TiMn3O6 [R3] by MACE-MPA-0 (machine-learned potential) => bulk modulus B 162 GPa
ordered ZnS0.5Te0.5 [P3m1] by PET-MAD-S 1.6+D3(BJ) (machine-learned potential) => bulk modulus B 61 GPa
ordered Sc0.5In0.25Al0.25N [P3m1] by PBEsol => bulk modulus B 148 GPa
spinel MgRh2O4 by r2SCAN => bulk modulus B 188 GPa
Ag2Cu3NiSn2 [Pm] by PET-OMat-S (machine-learned potential) => bulk modulus B 98 GPa
Sn3SSeTe [P3m1] by LDA => bulk modulus B 60 GPa
Cr [Im-3m] by r2SCAN => bulk modulus B 279 GPa [measured: bulk modulus 162 GPa (bcc, single crystal, 300 K, adiabatic)]
Ca4CSI2 [C2/m] by PBE => bulk modulus B 37 GPa